DFT (r2SCAN) gives Al<sub>In</sub> (site 1 of 2) in a sheet of In<sub>2</sub>Te<sub>3</sub> (1 in 14) (remark: doubtful: the result may have an error that comes from the set-up or the analysis) a substitution energy E<sub>sub</sub> of -0.18 eV.

DFT-PBEsol gives Fe<sub>Co</sub> (9-fold site) in ZnCo<sub>2</sub>Y<sub>6</sub> [Immm] (1 in 8) (remark: doubtful: the cells may be in different spin or electronic states, so their differences needn't come from the stated change) a substitution energy E<sub>sub</sub> of 0.57 eV.

DFT-PBEsol predicts that Fe<sub>W</sub> in D019 Ir<sub>3</sub>W (1 in 6) has a substitution energy E<sub>sub</sub> of 1.00 eV.

DFT (r2SCAN) gives N<sub>C</sub> (next to 3 Nb and 1 Si) in Nb<sub>2</sub>TaSiC<sub>4</sub> [P3m1] (1 in 16) a substitution energy E<sub>sub</sub> of -1.76 eV.

DFT-PBEsol gives P<sub>O</sub> (site 2 of 2) in BiLa<sub>3</sub>O<sub>6</sub> [R-3] (1 in 24) a substitution energy E<sub>sub</sub> of 5.13 eV.

GAM predicts that As<sub>Te</sub> in stannite HgCu<sub>2</sub>SiTe<sub>4</sub> (1 in 16) (remark: doubtful: it includes the strain energy of another functional's geometry) has a substitution energy E<sub>sub</sub> of 0.72 eV.

DFT (r2SCAN) gives Pb substituting for As in Cu3AsS4 [I-42m] (1 in 4) a substitution energy E<sub>sub</sub> of -0.16 eV.

MACE-MPA-0 (machine-learned potential) gives Ta<sub>Sc</sub> in Pt<sub>2</sub>RhSc [P4/mmm] (1 in 8) a substitution energy E<sub>sub</sub> of 0.42 eV.

AM05 gives Ir substituting for Pt (4-fold site) in Pd3Pt2NiGe3 [Pm] (1 in 8) (remark: doubtful: it includes the strain energy of another functional's geometry) a substitution energy E<sub>sub</sub> of 0.65 eV.

vdW-DF3-opt1 predicts that Pd<sub>Cu</sub> (site 1 of 2) in enargite-type Cu<sub>3</sub>PSe<sub>4</sub> (1 in 12) (remark: doubtful: it includes the strain energy of another functional's geometry) has a substitution energy E<sub>sub</sub> of 0.48 eV.

PET-OMat-S (machine-learned potential) predicts that As<sub>Ge</sub> in MgCaGe [Pnma] (1 in 8) has a substitution energy E<sub>sub</sub> of -0.77 eV.

MACE-MPA-0 (machine-learned potential) gives Zn<sub>Ga</sub> (site 2 of 2) in Al<sub>3</sub>Ga<sub>4</sub>As<sub>7</sub> [P1] (1 in 8) a substitution energy E<sub>sub</sub> of 0.42 eV.

DFT-PBEsol gives Rb<sub>Ba</sub> in MnBa<sub>2</sub>O<sub>4</sub> [I4/mmm] (1 in 10) (remark: not the ground state) a substitution energy E<sub>sub</sub> of 3.72 eV.

optB88-vdW predicts that Sn<sub>Bi</sub> in BiCu<sub>4</sub>Mg [F-43m] (1 in 4) (remark: doubtful: it includes the strain energy of another functional's geometry) has a substitution energy E<sub>sub</sub> of -0.60 eV.

PET-OMat-S+D3(BJ) (machine-learned potential) gives As<sub>S</sub> (site 6 of 7) in Zn<sub>4</sub>Cd<sub>2</sub>MgS<sub>7</sub> [Cm] (1 in 14) a substitution energy E<sub>sub</sub> of 2.67 eV.

hybrid DFT (HSE06) predicts that Nb<sub>Ta</sub> in Ta<sub>2</sub>Sr<sub>3</sub>O<sub>7</sub> [I4/mmm] (1 in 4) has a substitution energy E<sub>sub</sub> of 0.01 eV.

DFT (LDA) predicts that Na<sub>Ca</sub> (next to 12 Au and 2 Ca) in BiAu<sub>3</sub>Ca<sub>2</sub> [P6/mmm] (1 in 12) (remark: doubtful: it includes the strain energy of another functional's geometry) has a substitution energy E<sub>sub</sub> of 2.11 eV.

MACE-MPA-0 (machine-learned potential) predicts that Sn<sub>Si</sub> in beta-MoSi<sub>2</sub> (1 in 18) has a substitution energy E<sub>sub</sub> of 2.48 eV.

r2SCAN+rVV10 gives Au<sub>Ti</sub> in TiS<sub>3</sub> [P2<sub>1</sub>/m] (1 in 8) a substitution energy E<sub>sub</sub> of 6.15 eV.

hybrid DFT (HSE06) gives C<sub>B</sub> in YbB<sub>2</sub> [P6/mmm] (1 in 36) (remark: doubtful: it includes the strain energy of another functional's geometry) a substitution energy E<sub>sub</sub> of 0.10 eV.

DFT (LDA) predicts that Zn substituting for Ag in AuAgF5 [C2/c] (1 in 4) (remark: doubtful: it includes the strain energy of another functional's geometry) has a substitution energy E<sub>sub</sub> of -3.26 eV.

PET-OMAD-S (machine-learned potential) gives Al substituting for Si (site 4 of 5) in Ta3Si5C8 [Pm] (1 in 10) a substitution energy E<sub>sub</sub> of -0.61 eV.

BEEF-vdW gives Sn<sub>Ga</sub> in GaCo<sub>3</sub>Hf<sub>3</sub> [Cmcm] (1 in 6) (remark: doubtful: it includes the strain energy of another functional's geometry) a substitution energy E<sub>sub</sub> of 0.80 eV.

hybrid DFT (HSE06) gives C<sub>B</sub> in Pd<sub>2</sub>B [Pnnm] (1 in 8) a substitution energy E<sub>sub</sub> of 2.11 eV.

hybrid DFT (HSE06) predicts that Y substituting for Ba (11-fold site) in Ba2InTe4 [P21/m] (1 in 8) (remark: doubtful: the cells may differ in a second way, such as a distortion that only some of them made, so their differences needn't come from the stated change) has a substitution energy E<sub>sub</sub> of 1.03 eV.

MACE-MPA-0 (machine-learned potential) predicts that Nb<sub>Ta</sub> (next to 3 S and 3 Se) in Ta<sub>2</sub>Hf<sub>2</sub>SSe<sub>7</sub> [P3m1] (1 in 6) (remark: doubtful: it includes the strain energy of another functional's geometry) has a substitution energy E<sub>sub</sub> of -0.03 eV.

rev-vdW-DF2 predicts that Cd substituting for Cu in LaCu2Sb2Se2O4 [Fmmm] (1 in 6) (remark: doubtful: it includes the strain energy of another functional's geometry) has a substitution energy E<sub>sub</sub> of -0.39 eV.

hybrid DFT (HSE06) gives N<sub>P</sub> (site 1 of 4) in AlGa<sub>5</sub>P<sub>4</sub>As<sub>2</sub> [Pm] (1 in 8) (remark: doubtful: it includes the strain energy of another functional's geometry) a substitution energy E<sub>sub</sub> of 1.47 eV.

hybrid DFT (HSE06) predicts that Sc<sub>Mo</sub> (site 1 of 2) in delta3-MoN (1 in 16) (remark: doubtful: a reported test of magnetic order or of stability may not show what is said of it) has a substitution energy E<sub>sub</sub> of -2.05 eV.

hybrid DFT (HSE06) gives As substituting for Sn in Pd7Sn [Fm-3m] (1 in 4) (remark: doubtful: it includes the strain energy of another functional's geometry) a substitution energy E<sub>sub</sub> of 1.17 eV.

hybrid DFT (HSE06) predicts that Mg<sub>Bi</sub> in a sheet of In<sub>2</sub>Bi<sub>2</sub>Sb<sub>2</sub>Te<sub>9</sub> (1 in 4) (remark: doubtful: it includes the strain energy of another functional's geometry) has a substitution energy E<sub>sub</sub> of -0.78 eV.

OFR2 gives Ge<sub>Si</sub> (4-fold site) in NiIrSi<sub>4</sub> [R-3m] (1 in 16) (remark: doubtful: it includes the strain energy of another functional's geometry) a substitution energy E<sub>sub</sub> of 0.58 eV.